dissociation of adsorbed HCHO into adsorbed HCO and H on F-precovered Ir(111) (13.6 F atoms per nm²), periodic surface cell of 1.03 square nanometres
functional: rev-vdW-DF2
remark: this method missed its lab check on clean surfaces' barriers
transition-state energy relative to the adsorbed reactant: 0.61 eV
Ea,rev (from separately adsorbed products): 0.93 eV

alpha-quartz silica [P3221], Cu-B pair (Cu_i–B_Si), charge +1, spin 1/2, about C1 symmetry, nucleus: O with 2 Si at 1.68 to 1.69 Å and 1 Cu at 1.93 Å, 1.93 Å from the atom with the most spin
functional: DD-PBE0 on HSE06 geometries
isotropic part of the ¹⁷O hyperfine tensor: -16.2 MHz
¹⁷O dipolar hyperfine coupling T (A∥ = a_iso + 2T): -5.23 MHz
quadrupolar coupling constant χ of oxygen-17: 5.15 MHz
net spin within the atom's Voronoi cell: 0.023 electrons

adsorbate-free Rh(111), C atom (in C2H5; bonded to 3 H and C) of reacted ZnEt2 (split into C2H5Zn (on Rh) and C2H5 (on Rh)), at a coverage of 1.01/nm²
functional: RPBE ΔSCF on r²SCAN+rVV10 geometries
remark: not checked against measurements; other products may be lower
C 1s core-electron binding energy shift (ΔCEBE) from C bonded to 3 H and C in an isolated ZnEt2 molecule, with the adsorbate-free slab's work function added: -1.23 eV

InGaZnO4 in a low-density amorphous state at 5.24 g/cm³, In atom (neighbours O at 2.06, 2.07, 2.09 and 2.30 Å; H at 1.80 Å; nearest metal Zn at 2.98 Å; 1.8 Å from the defect) at an O vacancy holding one H (charge +1; as H on metal; the missing O was bonded to 2 In and 2 Zn; nearest metals In at 2.0 Å, Zn at 2.2 Å, In at 2.2 Å, Zn at 2.3 Å and Ga at 3.4 Å)
functional: HSE06 on r²SCAN geometries
remark: such values missed their lab check, which had only other elements; a learned potential made the glass
quadrupole coupling constant C_Q of ¹¹⁵In: -216 MHz
asymmetry ηQ of the quadrupole coupling tensor: 0.27